Crystal, Symmetry, System, Theory, Remark, Result
ThSe2 (thorium selenide), "Fm-3m, no. 225", -, "r2SCAN, Reuss's bound at 300 K", -, r2SCAN-calculated K_Reuss at 300 K 77 GPa
Ba2GaGe3F2, "P-4m2, no. 115", "wavelength: 633, thickness: 10", "PBEsol, from the optical spectrum", -, plasma frequency ωp of the free electrons 3.39 eV
ThSbTe, P4/nmm, -, "r2SCAN+D4, for the best-conducting or the mean polarisation", -, energy of the lowest-lying plasmon mode for the most conducting or the mean polarization 16.05 eV
Cs2Ag2ZrTe4 (cesium silver zirconium telluride), "C222, no. 21", -, DFT (r2SCAN), without LO-TO splitting, highest Γ-point phonon frequency 228 cm⁻¹
double perovskite Ba2YSbO6, "Fm-3m, no. 225", -, "HSE06, on the structure from r2SCAN+rVV10, of the electrons alone", -, HSE06 refractive index 1.950; birefringence at the HSE06 level 0.000
TlGeClF2, P21/m, -, r2SCAN+rVV10, -, V/N 22 Å³/atom
intermetallic Ca2AuIn, "P4/mmm, no. 123", -, "r2SCAN, for the best-conducting or the mean polarisation", -, energy of the lowest-lying plasmon mode for the most conducting or the mean polarization 11.04 eV
GaSeCl, "P3m1, no. 156", -, HSE06+D3, -, magnetization M 0.0 μB per atom